Compound; Symmetry; Method; Shear modulus (VRH average) [GPa]; Hill-averaged Young's modulus [GPa]; Poisson's ratio from the Hill-averaged bulk and shear moduli; Polycrystalline P-wave velocity [km s⁻¹]; Polycrystalline transverse sound velocity [km s⁻¹]; Debye temperature derived from elastic moduli [K]
monoclinic SrCa2Cu9; #12; PET-MAD-S 1.6 (machine-learned potential); 26.83; 71.49; 0.332; 4.115; 2.063; 272.1